{"formula": "Al2B3N5", "sg": "I-4m2, No. 119", "xc": "HSE06", "calculated band gap [eV]": 3.8}
{"formula": "Rb2Au2SeTe", "sg": "Amm2", "xc": "HSE06", "calculated band gap [eV]": 2.6}
{"formula": "NbV2Mo", "sg": "C2", "xc": "HSE06", "calculated band gap [eV]": 0.0}
{"formula": "Sr2AuSb", "sg": "Fm-3m, No. 225", "xc": "PBEsol", "calculated band gap [eV]": 0.5}
{"formula": "Zr3GeO8", "sg": "I-42m, No. 121", "case": "-1% biaxial strain in the (110) plane", "xc": "LDA", "calculated band gap [eV]": 3.9}
{"formula": "Sr4PbO5", "sg": "I4, No. 79", "xc": "LDA", "calculated band gap [eV]": 2.7}
{"formula": "Li6AsBi", "sg": "P-6m2", "xc": "HSE12s", "calculated band gap [eV]": 0.7}
{"formula": "AgPt3", "sg": "Pmmm, No. 47", "case": "on the lattice of RhPt3", "xc": "HSE06", "calculated band gap [eV]": 0.0}
{"formula": "LiTiRuBi", "sg": "F-43m, No. 216", "xc": "HSE06", "calculated band gap [eV]": 1.3}
{"formula": "MgTiCuZn", "sg": "F-43m, No. 216", "case": "+1% biaxial strain in the (110) plane", "xc": "HSE06", "calculated band gap [eV]": 0.0}
{"formula": "CaMgIn2I6", "sg": "Pm, No. 6", "xc": "MVS", "calculated band gap [eV]": 2.7}
{"formula": "delafossite copper aluminum oxide", "sg": "R-3m, No. 166", "case": "+2% uniaxial strain along [0001], other dimensions held", "xc": "HSE06", "calculated band gap [eV]": 3.3}
{"formula": "TaWMo2C4", "sg": "P3m1, No. 156", "xc": "SOGGA", "calculated band gap [eV]": 0.0}
{"formula": "Ruddlesden-Popper Ba2ZrO4", "case": "at 6 GPa", "xc": "r2SCAN", "calculated band gap [eV]": 3.6}
{"formula": "MgLuNO", "sg": "P4/mmm, No. 123", "case": "on the lattice of MgScNO", "xc": "PBEsol", "remark": "doubtful: the gap is so narrow that the bands may be crossed or inverted", "calculated band gap [eV]": 0.1}
{"formula": "Ga4AlPAs4", "sg": "R3m, No. 160", "case": "-2.25% biaxial strain in the (0001) plane, other dimensions held", "xc": "HSE06", "calculated band gap [eV]": 1.8}
{"formula": "W3Cr", "sg": "Fm-3m, No. 225", "xc": "HSE06", "calculated band gap [eV]": 0.0}
{"formula": "Ir4Pt", "sg": "I4/m, No. 87", "xc": "HSE06", "calculated band gap [eV]": 0.0}
{"formula": "CaLa2TiO6", "sg": "R-3, No. 148", "xc": "LDA", "calculated band gap [eV]": 3.2}
{"formula": "Zr2SiGeO8", "sg": "I-4m2", "case": "-1% biaxial strain in the (110) plane", "xc": "rev-vdW-DF2", "calculated band gap [eV]": 4.8}
{"formula": "NaLiAgBi", "sg": "F-43m, No. 216", "case": "on the lattice of NaLiAgSb", "xc": "HSE06", "calculated band gap [eV]": 0.0}
{"formula": "Tl3InP2As2", "sg": "C2, No. 5", "xc": "HSE12s+SOC", "calculated band gap [eV]": 0.0}
{"formula": "Ba2Cd6BiSb", "sg": "Amm2, No. 38", "xc": "HSE06", "calculated band gap [eV]": 0.0}
{"formula": "AgCd2InS4", "sg": "I-42m, No. 121", "case": "-1.5% biaxial strain in the (001) plane", "xc": "HSE06", "calculated band gap [eV]": 1.8}